Computed values

Task: estimate the DFT-r2SCAN result for GaMo3N5 (space group Pna21).
Answer: E_f -0.51 eV per atom

Q: What does r2SCAN+rVV10 give for a (1 1 2) slab of KFeTe2 (space group I-42d) (remark: may be polar)?
A: The surface energy per unit area is 0.39 J/m2.

Task: estimate the r2SCAN+rVV10 result for HfSe (space group P63/mmc).
Answer: volume 19.5 Å3/atom

Q: What does r2SCAN+rVV10 give for CoPt2IrTe6 (space group P2/m)?
A: The E_f is -0.33 eV per atom.

Q: What does DFT-r2SCAN give for BaCO3 (space group P-6c2)?
A: The electronic dielectric permittivity εel (r2SCAN meta-GGA) is 2.45.

Task: estimate the DFT-r2SCAN result for Fe5PdSb4 (space group Cm).
Answer: volume 17.9 Å3/atom

Q: What does DFT-HSE06 give for B5C2 (space group C2/c)?
A: The theoretical energy gap is 3.95 eV.

Q: What does DFT-r2SCAN give for MgCo (space group Fd-3m)?
A: The maximum local magnetic moment is 1.99 μB, the saturation magnetisation μ_0M_s is 0.61 T, the absolute DOS spin polarization at EF is 51 % and the energetic preference for ferromagnetism over the lowest-lying alternative ordering is 63 meV per magnetic atom.

Task: estimate the r2SCAN+DMFT at 600 K with a fixed double counting, paramagnetic result for Co5Ti7N6 (space group P4/mmm) (double counting: fixed, bands: r2scan, kelvin: 600).
Answer: Eg (DMFT, paramagnetic) 0.0 eV, maximum single-axis long-lived local moment of the paramagnetic phase from DMFT 1.47 μB and largest instantaneous local magnetic moment along one axis from DMFT 1.79 μB

Q: What does DFT-HSE06 give for GdRuO4 (space group Pca21)?
A: The mean AM spin splitting at the HSE06 level is 0.027 eV.

Task: estimate the DFT-r2SCAN result for Cu2Ni2Fe5O12 (space group C2/m).
Answer: maximum local magnetic moment 3.98 μB and saturation magnetisation μ_0M_s 1.60 T

Q: What does r2SCAN+U give for Li2MnGeO4 (space group Pmn21)?
A: The crystal density is 3.83 g/cc.

Q: What does r2SCAN+U give for Lu2CuO4 (space group I4/mmm)?
A: The modulus of rigidity is 63 GPa and the Young's modulus of elasticity is 168 GPa.

Q: What does PBEsol+DMFT at 600 K, paramagnetic give for Sr2Cu2O5 (space group Pbam) (double counting: following, bands: pbesol, kelvin: 600)?
A: The Eg (DMFT, paramagnetic) is 0.0 eV, the DMFT mass enhancement is 1.12, the γ_DMFT per f.u. is 3.2 mJ/(mol K²), the maximum single-axis long-lived local moment of the paramagnetic phase from DMFT is 0.04 μB and the largest instantaneous local magnetic moment along one axis from DMFT is 0.85 μB.

Q: What does r2SCAN+U give for PbFe2TeO6 (space group Cmc21)?
A: The volume is 13.3 Å3/atom.

Q: What does r2SCAN+rVV10 give for Ba2OSe (space group Pmmn)?
A: The E_f is -2.59 eV per atom.